Computed values

| Formula | Symmetry | Case | Method | Theoretical band-gap energy [eV] |
|---|---|---|---|---|
| CrInO2 | R-3m | (11-20) in-plane biaxial strain of +1.5% | optB88-vdW | 0.00 |